First-principles data

Compound  Symmetry  Case  Theory  Result
monoclinic CuAlSSe  Cc  As_S, 1 out of 10  DFT-r2SCAN  unit cell dimension a 7.725 Å; lattice parameter b 7.732 Å; unit-cell edge length c 6.618 Å; avg. dopant–NN distance (4 neighbors) 2.360 Å; change in cell volume per atom 0.981 %
monoclinic InGa₇P₆As₂  Cm  -  DFT-r2SCAN  unit cell dimension a 25.80 Å; lattice parameter b 3.932 Å; unit-cell edge length c 6.814 Å
V4InAlC2  P-6m2  Ga substituting for In, 1 in 4  DFT-r2SCAN  unit cell dimension a 2.936 Å; unit-cell edge length c 13.25 Å; avg. dopant–NN distance (12 neighbors) 2.889 Å; change in cell volume per atom -1.419 %
θ-manganese mononitride  -  Mg_Mn, 1 out of 16  DFT-r2SCAN  unit cell dimension a 2.971 Å; unit-cell edge length c 4.164 Å; avg. dopant–NN distance (6 neighbors) 2.160 Å; change in cell volume per atom -0.101 %
Ti3Sn  Pm-3n  In substituting for Sn, 1 in 8  DFT-r2SCAN  unit cell dimension a 5.229 Å; avg. dopant–NN distance (12 neighbors) 2.935 Å; change in cell volume per atom 0.080 %
orthorhombic Cu2GeSe3  Imm2  Mo substituting for Cu, 10% Mo  DFT-r2SCAN  unit cell dimension a 4.049 Å; lattice parameter b 11.81 Å; unit-cell edge length c 5.534 Å; avg. dopant–NN distance (4 neighbors) 2.402 Å; change in cell volume per atom 2.264 %
cubic ZrPtZn₂  F4̄3m  -  DFT-r2SCAN  unit cell dimension a 6.368 Å; theoretical density 10.73 g/cm^3; average distance from each atom to its closest neighbor 2.757 Å; minimum atomic pair distance r_min 2.757 Å
rhombohedral Ag₃Ga₂  R3̄  -  DFT-r2SCAN  unit cell dimension a 7.492 Å; unit-cell edge length c 16.35 Å; theoretical density 8.706 g/cm^3; average distance from each atom to its closest neighbor 2.600 Å; minimum atomic pair distance r_min 2.531 Å